First-principles data

* RbNa₂PO₄ (I-42m, no. 121): r2SCAN r²SCAN bandgap excluding SOC 4.94 eV
* NaPb (I4₁/acd, no. 142): r2SCAN hole effective mass in the ab plane 0.20 m_e, hole mass parallel to the c-axis 0.11 m_e
* SrNi₂(PO₄)₂ (R-3, no. 148): r2SCAN+U second-order elastic constant C15 1.5 GPa
* Th2(BO4)(PO4) (P21/c): r2SCAN shifted to the HSE06 gap long-wavelength limit of the optical refractive index n∞ 1.91, electronic part of the relative permittivity (εel) 3.64, index of refraction at 589 nm 1.93, optical birefringence (λ → ∞) 0.038, birefringence at a wavelength of 589 nm 0.039, Abbe number (νd) 59
* Nb₂V₄Mo₃ (C2/m, no. 12): r2SCAN second-order elastic constant C11 259 GPa, second-order elastic constant C12 184 GPa, second-order elastic constant C13 147 GPa, second-order elastic constant C22 254 GPa, second-order elastic constant C23 146 GPa, second-order elastic constant C33 297 GPa
* Cs₃SnPS₇ (P-1, no. 2): r2SCAN+rVV10 EFG Vzz (Sn) 14.9 ×10²¹ V/m², Sn quadrupolar asymmetry parameter ηQ 0.88, EFG Vzz (P) 3.84 ×10²¹ V/m², P quadrupolar asymmetry parameter ηQ 0.42
* Sr₂MgIn₂ (C2/m, no. 12): r2SCAN avg. Bader vol. (Sr) 23.6 Å^3, avg. Bader vol. (Mg) 12.8 Å^3, avg. Bader vol. (In) 52.5 Å^3
* Pt2CuZn6 (C2/m): r2SCAN shear modulus of elasticity 46.5 GPa, Young's modulus E 126 GPa, Poisson's ratio 0.36, D_calc 11.4 g/cm^3, modulus of hydrostatic compression 146 GPa, elastic anisotropy (universal index) 2.0